Formula, Symmetry, System, Method, e²qQ/h of ²⁷Al [MHz], Voronoi spin population of the atom [electrons]
α-alumina, "R3̄c, #167", "iron substituting for aluminum (FeAl), charge -2, spin 3/2, about C3 symmetry, nucleus: Al with 6 O at 1.77 to 2.03 Å, 3.1 Å from the atom with the most spin, mean of 3 alike", PBEsol on HSE06 geometries, -6.04, -0.001